r2SCAN meta-GGA predicts that Al3 Hf3 Pd1 Si2 (P-62m) has an energy of formation of -0.7 eV/atom.

r2SCAN meta-GGA predicts that Nb1 O4 Pu1 (C2/c) has a hole mass (at 8° from the normal to the bc plane) of 16 m_e.

r2SCAN meta-GGA predicts that Au3 Ba1 Ga1 (I4mm) has a mean Bader charge (Ba) of 1.39 e, a mean Bader charge (Au) of -0.63 e and a mean Bader charge (Ga) of 0.51 e.

r2SCAN+U predicts that Cu2 F9 K3 Ni1 (C2) has a nearest neighbours (Cu–F) of 1.88 Å, a nearest neighbours (Ni–F) of 1.96 Å and a nearest neighbours (K–F) of 2.72 Å.

r2SCAN+rVV10 gives C9H15CoNO7P2 (Cc) a shear modulus of 13.0 GPa, a Young's modulus of 34.1 GPa, a Poisson ratio of 0.31, a density of 1.97 g/cm³, a hydrostatic bulk modulus of 27.9 GPa and a universal anisotropy index of 1.7.

r2SCAN meta-GGA gives AgAu6Sb (Fmmm) a field gradient Vzz (Ag) of 2.68 ×10²¹ V/m², a field gradient's asymmetry (Ag) of 0.79, a field gradient Vzz (Sb) of -8.42 ×10²¹ V/m², a field gradient's asymmetry (Sb) of 0.39, a quadrupole coupling size (Sb) of 111 MHz and a highest NQR line (Sb) of 32.2 MHz.

r2SCAN meta-GGA predicts that Ga2 Ir1 Sr1 (Pmmn) has a resistivity times mean free path along worst axis of 65.3 ×10⁻¹⁶ Ω m².

r2SCAN meta-GGA predicts that Mg4 Sc1 (I4/m) has a permittivity at 633 nm (ε1) of -7.0 and a permittivity at 633 nm (ε2) of 19.

r2SCAN+rVV10 predicts that C38H30S2 (P-1) has a field gradient Vzz (S) of -19.9 ×10²¹ V/m², a field gradient's asymmetry (S) of 0.94, a quadrupole coupling size (S) of 33.3 MHz and a highest NQR line (S) of 19.0 MHz.

r2SCAN+rVV10 gives K2OsBr6 (potassium hexabromoosmate) (C2/m) a mean Bader basin volume (K) of 22.0 Å³, a mean Bader basin volume (Os) of 15.4 Å³ and a mean Bader basin volume (Br) of 34.5 Å³.

r2SCAN meta-GGA predicts that Co3 Ga1 La3 (Cmcm) has a states at the Fermi level per eV per atom of its element (La 5d) of 0.53, a states at the Fermi level per eV per atom of its element (La 4f) of 0.075, a states at the Fermi level per eV per atom of its element (Co 3d) of 0.47, a states at the Fermi level per eV per atom of its element (Ga 4s) of 0.029 and a states at the Fermi level per eV per atom of its element (Ga 4p) of 0.50.

r2SCAN meta-GGA predicts that Cr1 Ge1 Pd14 (P4/mmm) has a volume of 15 Å³/atom.

r2SCAN meta-GGA gives Al3 Ir2 Mg2 (C2/m) a states at the Fermi level per eV per atom of its element (Ir 5d) of 0.41 and a states at the Fermi level per eV per atom of its element (Al 3p) of 0.38.

HSE06 hybrid DFT predicts that LaZnAlGe2 (P3m1) has a theoretical band gap of 0.0 eV.

r2SCAN+rVV10 gives HgCdGeSe4 (I-4) an electrons per atom (filled shells, Ge 4p) of 2.3, an electrons per atom (filled shells, Se 4p) of 4.7 and a band centre from the valence band top (filled shells, Se 4p) of -2.22 eV.

r2SCAN+rVV10 gives Bi2 Cl9 K1 Rb2 (P321) a density of 3.50 g/cm³.